Calculated properties

formula; space group; case; method; remark; result
MoO5Sr2; C2/m; strontium-site rubidium (6-fold site), 1 in every 8 substituted; r2SCAN meta-GGA; -; "total spin moment per cell 1 μB; largest atomic spin magnetic moment 0.466 μB"
AgAlSSe; I2_12_12_1; aluminum-site mercury, 1 in every 8 substituted; r2SCAN+rVV10; doubtful: the moment doesn't fit the electron count, so bands are partly filled on this k-mesh; "total spin moment per cell 0.843 μB; largest atomic spin magnetic moment 0.101 μB"
O4SbSc; I4_1md; neutral scandium-on-antimony antisite defect, calculated in a cell of 24 atoms; MS-B86bl; -; "total spin moment per cell 2 μB; largest atomic spin magnetic moment 0.573 μB"
CsSiP2O7F; P21; In substituting for Si, 1 in 4; HLE16; -; "total spin moment per cell 1.001 μB; largest atomic spin magnetic moment 0.178 μB"
brownmillerite-type Al2Ca2O5; -; calcium-site tantalum, 1 in every 8 substituted; r2SCAN+D3(BJ)-ATM; -; "total spin moment per cell 1 μB; largest atomic spin magnetic moment 0.409 μB"
β-NaFeO2-type MgN2Si; -; silicon-site molybdenum, 1 in every 8 substituted; r2SCAN meta-GGA; -; "total spin moment per cell 2 μB; largest atomic spin magnetic moment 1.539 μB"
ferroelectric LiNbO3; R3c; Si substituting for Li, 25% Si; r2SCAN+rVV10; -; "total spin moment per cell 3 μB; largest atomic spin magnetic moment 0.733 μB"
AsGa3P2; P3m1; gallium-site germanium (site 4 of 6), 1 in every 18 substituted; HSE06 hybrid DFT; doubtful; total spin moment per cell 1 μB
Y3RuO6; R-3; neutral Cu interstitial, 40-atom cell; vdW-DF-cx; -; "total spin moment per cell 3 μB; largest atomic spin magnetic moment 1.171 μB"
Cu2SiTe3; Cc; tellurium-site iodine (site 3 of 3), 1 in every 18 substituted; HSE06 hybrid DFT; doubtful: a hybrid seldom loses a moment, so this one has probably kept a false state from its start; "total spin moment per cell 0.000 μB; largest atomic spin magnetic moment 0.000 μB"
Ba2LaTaO6; R-3; Te substituting for Ta, 1 in 4; DFT (PBEsol); doubtful; "total spin moment per cell 0.407 μB; largest atomic spin magnetic moment 0.070 μB"
Se3Tl2; P-1; selenium-site arsenic (site 2 of 2), 1 in every 18 substituted; DD-RSH-CAM; -; "total spin moment per cell 0.995 μB; largest atomic spin magnetic moment 0.257 μB"
orthorhombic perovskite CaHfO3; -; oxygen-site nitrogen (next to 2 Ca and 2 Hf), 1 in every 24 substituted; AM05; -; "total spin moment per cell 1 μB; largest atomic spin magnetic moment 0.770 μB"
akimotoite (MgO3Si); -; magnesium-site molybdenum, 1 in every 8 substituted; DFT (PBEsol); -; "total spin moment per cell 2 μB; largest atomic spin magnetic moment 1.210 μB"
Hg5SSeTe3; Cm; neutral mercury vacancy (next to 4 Te), calculated in a cell of 30 atoms; DFT (PBEsol); doubtful; "total spin moment per cell 0.171 μB; largest atomic spin magnetic moment 0.010 μB"
CdZn3S3Se; Pmm2; neutral Zn vacancy (site 3 of 3), 32-atom cell; r2SCAN meta-GGA; doubtful: the moment doesn't fit the electron count, so bands are partly filled on this k-mesh; "total spin moment per cell 1.737 μB; largest atomic spin magnetic moment 0.212 μB"